Calculated properties

Crystal	Symmetry	System	Functional	Result
VOF	P2/m	-	r²SCAN+U	energetic preference for ferromagnetism over the lowest-lying alternative ordering -56.3 meV per magnetic atom
Ru3Se5F2	P21, no. 4	-	r²SCAN+rVV10	ΔEf -0.84 eV/atom
Li2NiMn2AlO8	P21	-	PBEsol+DMFT at 600 K, paramagnetic	largest single-axis instantaneous local moment from dynamical mean-field theory 3.16 μB; largest persistent on-site moment along one axis in the paramagnetic DMFT solution 3.00 μB; Eg (DMFT, paramagnetic) 0.5 eV
Mg5P2Te2	P-3m1, no. 164	-	r²SCAN+rVV10	ΔEf -0.77 eV/atom
Cu2Cd2O5	R-3m	-	r2SCAN	mass per unit volume 6.71 g/cc; energy above the lowest-energy combination of other phases 135 meV per atom; cohesive energy (E_coh) 3.50 eV/atom; DOS(EF) 0.54 per eV per atom
Mg2La2Te5	Pmc21, no. 26	-	r²SCAN+rVV10	calculated energy gap 0.64 eV
Y4CoSi2	C2	-	r2SCAN	volume per atom 24.2 Å³/atom
Al3GaLiAs3Se2	Imm2, no. 44	light: 520, lifetime: 1, gap: HSE06, bands: semilocal	HSE06, with r²SCAN's spin-orbit correction	calculated bandgap of the PV cell absorber 2.25 eV
Ti3Pt	Pm-3n	-	r2SCAN	mass per unit volume 8.82 g/cc; energy above the lowest-energy combination of other phases -117 meV per atom; cohesive energy (E_coh) 5.63 eV/atom; DOS(EF) 0.71 per eV per atom
Sc6NiCu5O13	P-6m2, no. 187	-	r²SCAN+U	ΔEf -2.61 eV/atom
In2PdSiSe6	P-1, no. 2	-	r²SCAN+rVV10	ΔEf -0.51 eV/atom
ScYTe3	R-3, no. 148	-	r²SCAN+rVV10	mass per unit volume 5.25 g/cc; energy above the lowest-energy combination of other phases 52 meV per atom; cohesive energy (E_coh) 4.73 eV/atom